Calculations on cubic diamond (Fd-3m) with 1.56% substitution of C by In (dopant density 2.8×10²¹ cm⁻³) (periodic dopants in charge state q = 0, undoped lattice parameters from r2SCAN, w/o SOC) with r2SCAN (remark: not checked against measurements) yield an energy shift of the bottom of the conduction band on doping, with the cores of the host atoms lined up of 0.050 eV, an unfolded weight at the conduction band edge E_c of 88 %, an In-projected weight of the conduction-band edge of 3.5 % and an exchange splitting of the conduction band minimum (minority minus majority spin) of 0.020 eV.
Calculations on Ga-site-doped GaN (P63mc, [Ca]/([Ca]+[Ga]) = 2.78%, N_Ca = 1.2×10²¹ cm⁻³) (periodic dopants in charge state q = 0, undoped lattice parameters from r2SCAN, w/o SOC) with HSE06 on r²SCAN geometries (remark: not checked against measurements) yield an energy shift of the bottom of the conduction band on doping, with the cores of the host atoms lined up of 0.076 eV, an unfolded weight at the conduction band edge E_c of 97 %, a Ca-projected weight of the conduction-band edge of 0.2 % and an exchange splitting of the conduction band minimum (minority minus majority spin) of 0.013 eV.
Calculations on 3C-SiC (space group F-43m) doped with 1.5×10²¹ cm⁻³ Zn occupying 3.12% of the C sites (periodic dopants in charge state q = 0, undoped lattice parameters from r2SCAN, w/o SOC) with r2SCAN (remark: not checked against measurements) yield an energy shift of the bottom of the conduction band on doping, with the cores of the host atoms lined up of 0.097 eV, an unfolded weight at the conduction band edge E_c of 95 %, a Zn-projected weight of the conduction-band edge of 3.7 % and an exchange splitting of the conduction band minimum (minority minus majority spin) of 0.036 eV.
With r2SCAN, we obtain for bulk SiGe (F-43m) in which 3.12% of the germanium sites are occupied by magnesium (impurity density 7.3×10²⁰ cm⁻³) (non-SOC calculation, ordered alloy host at its undoped r2SCAN lattice constants, periodic neutral impurity array) (remark: not checked against measurements; its carriers are neither clearly free nor bound) an energy shift of the bottom of the conduction band on doping, with the cores of the host atoms lined up of 0.071 eV, an unfolded weight at the conduction band edge E_c of 96 %, a Mg-projected weight of the conduction-band edge of 0.3 % and an exchange splitting of the conduction band minimum (minority minus majority spin) of 0.013 eV.
With LAK on r²SCAN geometries, we obtain for heavily doped Si (Fd-3m) with Mg substituting for 0.781% of the host atoms (3.9×10²⁰ cm⁻³) (periodic dopants in charge state q = 0, undoped lattice parameters from r2SCAN, w/o SOC) (remark: not checked against measurements; its carriers are neither clearly free nor bound) an energy shift of the bottom of the conduction band on doping, with the cores of the host atoms lined up of 0.032 eV, an unfolded weight at the conduction band edge E_c of 98 %, a Mg-projected weight of the conduction-band edge of 0.2 % and an exchange splitting of the conduction band minimum (minority minus majority spin) of 0.010 eV.